First-principles data

compound & symmetry & system & method & remark & result \\
\hline
Sc4Rh2PdZn & R-3m & Ti substituting for Sc (next to 1 Pd, 4 Rh and 3 Zn), 1 in 16 & HISS & - & electronic DOS in a window of about ±0.4 eV centered on the Fermi energy 0.426 states/eV per atom \\
LaScNi2Sn2 & P-3m1 & - & r2SCAN meta-GGA & - & electronic DOS in a window of about ±0.4 eV centered on the Fermi energy 0.534 states/eV per atom \\
Hf2CoAl8 & P4/mmm, tetragonal & Zr_Hf, sublattice concentration 1/8 & r2SCAN meta-GGA & - & electronic DOS in a window of about ±0.4 eV centered on the Fermi energy 0.354 states/eV per atom \\
Mg3Pd2Au4Zn3 & Imm2 & - & r2SCAN meta-GGA & - & electronic DOS in a window of about ±0.4 eV centered on the Fermi energy 0.279 states/eV per atom; VRH shear modulus G 25.85 GPa; E_Hill 72.25 GPa; maximum zone-centre vibrational frequency of the computational cell 274.6 cm^-1; Voigt-Reuss-Hill Poisson ratio ν_VRH 0.397; speed of sound (longitudinal, polycrystalline) 3.700 km s⁻¹ \\
LaNpAu4Ge4 & Cmmm, orthorhombic & - & DFT (PBEsol) & - & electronic DOS in a window of about ±0.4 eV centered on the Fermi energy 1.699 states/eV per atom; maximum zone-centre vibrational frequency of the computational cell 285.6 cm^-1 \\
MnCoSi2 & P4/mmm, tetragonal & neutral Co_Mn, cell size N_atoms = 32 & r2SCAN meta-GGA & - & electronic DOS in a window of about ±0.4 eV centered on the Fermi energy 0.363 states/eV per atom \\
MgCu4In & F-43m & Zn substituting for In, 1 in 4 & DFT-LDA & - & electronic DOS in a window of about ±0.4 eV centered on the Fermi energy 0.389 states/eV per atom \\
YCuAs2 & C2/m, monoclinic & neutral Cu_Y, cell size N_atoms = 32 & r2SCAN meta-GGA & - & electronic DOS in a window of about ±0.4 eV centered on the Fermi energy 0.268 states/eV per atom \\
ordered ZrSb0.5P0.5 & P63/mmc, hexagonal & Sc_Zr, sublattice concentration 1/16 & DFT (PBEsol) & - & electronic DOS in a window of about ±0.4 eV centered on the Fermi energy 0.377 states/eV per atom \\
TaSn4S6Se4 & P3m1, trigonal & - & DFT-LDA & - & electronic DOS in a window of about ±0.4 eV centered on the Fermi energy 0.193 states/eV per atom \\
ZrRhPdAl & I-4m2 & - & DFT (PBEsol) & doubtful: the average over energy may be far from the value at the Fermi level itself, and can even change the other way & electronic DOS in a window of about ±0.4 eV centered on the Fermi energy 0.555 states/eV per atom \\
alpha-MoB2 & P6/mmm, hexagonal & Sc_Mo, sublattice concentration 1/8 & r2SCAN meta-GGA & - & electronic DOS in a window of about ±0.4 eV centered on the Fermi energy 0.412 states/eV per atom \\
Ti4GeN2 & Cmcm, orthorhombic & - & DFT (PBEsol) & - & electronic DOS in a window of about ±0.4 eV centered on the Fermi energy 0.486 states/eV per atom \\
Hf2TaS3Te3 & - & P_Te (site 2 of 3) in a sheet, sublattice concentration 1/9 & HSE12s & - & electronic DOS in a window of about ±0.4 eV centered on the Fermi energy 0.260 states/eV per atom \\
TaVGe & P4/nmm, tetragonal & neutral Vac_Ge, cell size N_atoms = 24 & DFT-LDA & - & electronic DOS in a window of about ±0.4 eV centered on the Fermi energy 0.642 states/eV per atom \\
Ti2RhPtCu2Al2 & P-4m2, tetragonal & neutral V_Pt, cell size N_atoms = 32 & r2SCAN+SOC & - & electronic DOS in a window of about ±0.4 eV centered on the Fermi energy 0.589 states/eV per atom \\
Hf2Fe3Sn & P63/mmc & - & DFT (PBEsol) & - & electronic DOS in a window of about ±0.4 eV centered on the Fermi energy 0.673 states/eV per atom; spin polarization around the Fermi energy -9.58 %; VRH shear modulus G 85.41 GPa; E_Hill 220.0 GPa; stiffness matrix element C11 320.4 GPa; stiffness matrix element C12 91.07 GPa \\
Ca2Rh3Pt & R-3m & - & OFR2 & - & electronic DOS in a window of about ±0.4 eV centered on the Fermi energy 0.851 states/eV per atom \\
Y4Zn3Ga & R-3m, rhombohedral & neutral V_Zn (14-fold site), cell size N_atoms = 32 & DFT (PBEsol) & - & electronic DOS in a window of about ±0.4 eV centered on the Fermi energy 0.832 states/eV per atom \\
RaAs3 & C2/m, monoclinic & Cs_Ra, sublattice concentration 1/8 & r2SCAN meta-GGA & - & electronic DOS in a window of about ±0.4 eV centered on the Fermi energy 0.122 states/eV per atom \\
Ti5Te4 & I4/m, tetragonal & Cr_Ti (12-fold site), sublattice concentration 1/15 & HSEsol & - & electronic DOS in a window of about ±0.4 eV centered on the Fermi energy 0.506 states/eV per atom \\
SrPd4Si & Pmma, orthorhombic & neutral V_Pd (site 1 of 3), cell size N_atoms = 24 & r2SCAN meta-GGA & - & electronic DOS in a window of about ±0.4 eV centered on the Fermi energy 0.330 states/eV per atom \\
Pt5NiAl9 & P3m1, trigonal & neutral V_Al (site 4 of 9), cell size N_atoms = 45 & r2SCAN+rVV10 & doubtful & electronic DOS in a window of about ±0.4 eV centered on the Fermi energy 0.229 states/eV per atom \\
Ge5Si3C6 & P1 & - & HSE06 hybrid DFT & - & electronic DOS in a window of about ±0.4 eV centered on the Fermi energy 0.082 states/eV per atom \\